First-principles data

Q: What does DFT-r2SCAN give for S on C's site next to interstitial N in 4H-SiC (P63mc)?
A: The metastable E(+1/0) - E$_{VBM}$ is 2.43 eV and the metastable E(0/−1) - E$_{VBM}$ is 2.34 eV.

Task: estimate the DFT-HSE06 result for a defect pair of a La atom occupying a Zr lattice site and an Y atom occupying a Hf lattice site in ordered Hf$_{0.5}$Zr$_{0.5}$O$_2$ (#7) (ordered mixed crystal).
Answer: metastable E(0/−1) - E$_{VBM}$ 1.32 eV, metastable E$_{CBM}$ - E(0/−1) 4.26 eV, metastable E(−1/−2) - E$_{VBM}$ 0.83 eV and metastable E$_{CBM}$ - E(−1/−2) 4.75 eV

Q: What does DFT-HSE06 give for Ba on Hf's site next to In on Hf's site in monoclinic HfO2 (P21/c) (remark: the host may rearrange around Ba_Hf–In_Hf(-1))?
A: The metastable E(−1/−2) - E$_{VBM}$ is 2.09 eV and the metastable E$_{CBM}$ - E(−1/−2) is 3.59 eV.

Q: What does DFT-HSE06 give for a defect pair of a N atom occupying an O lattice site and an interstitial H atom in α-quartz SiO$_2$ (remark: N_O–H_i(-2) is lower with its parts further apart)?
A: The metastable E(−1/−2) - E$_{VBM}$ is 6.31 eV and the metastable E$_{CBM}$ - E(−1/−2) is 1.47 eV.

Q: What does DFT-r2SCAN give for a defect pair of an Al atom occupying a Zr lattice site and a N atom occupying an O lattice site in baddeleyite (ZrO$_2$) (remark: Al_Zr–N_O(+4) has rearranged away from the named sites)?
A: The metastable E(+5/+4) - E$_{VBM}$ is -0.30 eV.

Task: estimate the DFT-r2SCAN result for an interstitial H atom in MgO.
Answer: metastable E(+1/0) - E$_{VBM}$ 4.54 eV and metastable E(0/−1) - E$_{VBM}$ 3.51 eV

Q: What does DFT-HSE06 give for W on In's site next to a vacancy of In in bixbyite In2O3 (Ia-3) (remark: the host may rearrange around W_In–v_In(+3))?
A: The metastable E(+3/+2) - E$_{VBM}$ is 1.41 eV and the metastable E$_{CBM}$ - E(+3/+2) is 1.19 eV.

Task: estimate the DFT-HSE06 result for a defect pair of a N atom occupying a P lattice site and an In monovacancy in InP (remark: N_P–v_In can rearrange into a lower defect).
Answer: metastable E(−1/−2) - E$_{VBM}$ 0.67 eV and metastable E$_{CBM}$ - E(−1/−2) 0.68 eV